DFT results

compound & symmetry & case & theory & remark & result \\
\hline
4H-SiC & P63mc & C vacancy next to interstitial H (V_C–H_i), at the k site of the C sublattice, magnetization 1 μB (charge state +2) and 0 μB (charge state +1), metastable geometry in charge state +2 & DD-r2SCAN & one charge is never the lowest (negative U) & configuration-coordinate difference ΔQ between the q = +2 and q = +1 equilibrium geometries 1.95 amu^½ Å; maximum ionic displacement between the +2 and +1 charge states 0.29 angstrom \\
monoclinic HfO2 & P21/c & Si atom occupying a Hf lattice site next to a Zr atom occupying a Hf lattice site (Si_Hf–Zr_Hf), charge -1, spin 1/2, about C1 symmetry, nucleus: Hf with 7 O at 2.03 to 2.24 Å, 3.46 Å from the atom with the most spin & r2SCAN on HSE06 geometries & - & ∫(ρ↑ − ρ↓) dV over the atom's Voronoi cell 0.010 electrons \\
P21/c HfO2 with 6.25% of the cations replaced by Er, charge-balanced by O vacancies at 1.56% site concentration & - & in-plane cell vectors of the polar phase's (111) plane scaled by 0% biaxial strain, own orientation of lowest energy, one special quasi-random Hf30Er2O63 cell & r2SCAN & not checked against measurements; the monoclinic phase is strongly distorted & relative energy (polar Pca2_1 film = 0) 23.4 meV per formula unit \\
rutile SnO2 & P42/mnm & Ca on Sn's site, charge -1, spin 1/2, about Cs symmetry, nucleus: Sn with 6 O at 2.06 to 2.08 Å, 3.58 Å from the atom with the most spin & r2SCAN on HSE06 geometries & the isotropic part lacks core polarization & ¹¹⁹Sn isotropic hyperfine parameter 21.4 MHz; ¹¹⁹Sn dipolar hyperfine coupling T (A∥ = a_iso + 2T) -0.42 MHz \\
amorphous In-Ga-Zn oxide (In:Ga:Zn = 2:3:1) & - & O atom (bonded to 1 In, 2 Ga and 1 Zn at 1.89 to 2.33 Å), defect-free, quenched sample 4 & r2SCAN & such values missed their lab check; a learned potential made the glass & C_Q(¹⁷O) -2.81 MHz; quadrupole asymmetry parameter η 0.81 \\
Ta & Im-3m & substitutional Zn on the Ta site at the 1/2⟨111⟩ 71° mixed dislocation, 1/2⟨111⟩(110) slip system, dislocation line along ⟨111⟩, one defect every 8.5 Å along the dislocation & RPBE on PBEsol geometries & the same calculation in r2SCAN missed its lab check & E_b to the dislocation, positive if attractive 0.63 eV \\
one Fe atom on free-standing monolayer 1H-MoSe2 with a vacancy of one Mo and all its six Se neighbours & - & where it lands, in a periodic sheet of 74 atoms & r2SCAN+rVV10 & - & HOMO energy relative to the vacuum level on the atom's side -5.45 eV; LUMO energy relative to the vacuum level on the atom's side -5.21 eV \\
Co₁ on the siloxane-bridged α-quartz SiO2(0001) surface & - & - & transition-state theory on rev-vdW-DF2 with r2SCAN+rVV10's prefactor & the same calculation in r2SCAN+rVV10 missed its lab check on barriers; the search for paths was incomplete; the saddle is unconfirmed & hop frequency per pathway in the second easiest direction at 25 °C 1.2e+11 s⁻¹ \\